Simulation summary

GGA-PBEsol gives a (001) film of Ni2GeSi (about 12 Å thick (on the ordered crystal's own axes)) a DOS within ~0.2 eV of E_F of 0.449 states/eV per atom.
GGA-PBE predicts that TaNbAsP in #44 has a DOS within ~0.2 eV of E_F of 0.133 states/eV per atom.
GGA-PBE gives a (0001)-oriented hexagonal tantalum disilicide surface (8.7 Å thick layer) a WF of 4.17 eV. In experiments on TaSi2 (P6222), the work function is 4.71 eV (298 K).
PBE0@PBE gives a (001)-oriented Al2Si2O7 surface in #15 (4.4 Å thick layer) a computed band-gap energy of 6.27 eV.
HSE06@PBE gives a (010)-oriented Ga2AlPAs2 surface in #8 (5.9 Å thick layer) an ionization energy of 5.69 eV.
GGA-PBEsol gives SnPbFeTaO6 in F-43m (remark: not the ground state; doubtful) a computed band-gap energy of 0.00 eV.
HSE03 gives Mo4GaS8 in #216 a highest spin moment of any atom of 0.173 μ_B.
GGA-PBEsol gives a (110)-oriented TiCoBi surface in #216 (8.4 Å thick layer) a conduction band minimum below the vacuum level of 4.01 eV.
r²SCAN gives HfZrO4 (hafnium zirconate) in #4 a computed band-gap energy of 4.27 eV.
LDA predicts that the (100) surface of HfZr5Au2Ag in Fmm2 (6.9 Å film) has a DOS within ~0.2 eV of E_F of 1.437 states/eV per atom.
r²SCAN gives a (11-20)-oriented In2Ga2AlP5 surface in #160 (6.0 Å thick layer) (remark: doubtful: it includes the strain energy of another functional's geometry) a surface energy σ of 0.85 J/m2.
PBE+D3(BJ) gives a 2D sheet of BiSbSTe2 in #160 (thickness of 2 layers) a cleavage energy E_cl of 0.44 J/m2.
PBE+D3(BJ) gives a 2D sheet of In3Ga3Se5Te in #8 (thickness of 2 layers) a m_e* of 0.15 mₑ.
r²SCAN predicts that RbGaS2 in #15 has a volume per atom of 28.8 Å³ per atom.
MACE-MPA-0+D3(BJ) (machine-learned potential) predicts that a 2D sheet of SnSSe in #12 (thickness 1 layer) has a cleavage energy E_cl of 0.38 J/m2.
GGA-PBE predicts that Zn10S6TeSe3 in #1 (remark: doubtful: it includes the strain energy of another functional's geometry) has a Zn5S3Se2–Zn5S3Te2 mixing energy (C2 endmembers as reference) of 3.051 meV per atom.
PET-MAD-S 1.6 (machine-learned potential) gives Rb2AgInCl6 double perovskite in #225 a volume per atom of 28.2 Å³ per atom.
PW91 predicts that Al8P4SbAs3 in #160 (remark: doubtful: it includes the strain energy of another functional's geometry) has an Al2PAs–Al2PSb mixing energy (R3m endmembers as reference) of 8.576 meV per atom.
GGA-PBE predicts that TaWN2 in #44 has a lattice parameter a of 2.918 Å, a unit-cell edge length b of 11.55 Å and a lattice constant c of 5.037 Å.
PET-OMat-S (machine-learned potential) predicts that a (110)-oriented RuZnB4 surface in #25 (9.8 Å thick layer) has a surface energy σ of 0.51 J/m2.
GGA-PBEsol gives a (11-20)-oriented ZrTiN2 surface in #187 (4.6 Å thick layer) a surface energy σ of 2.77 J/m2.
GGA-PBE predicts that LaAu2Sn in #225 has a volume per atom of 24.0 Å³ per atom.
r²SCAN predicts that a (110)-oriented beta-antimony(III,V) oxide surface in #15 (10.1 Å thick layer) has a WF of 5.69 eV.
SevenNet-0 (machine-learned potential) gives Cu5NiO8 in #166 a bulk elastic modulus of 143 GPa.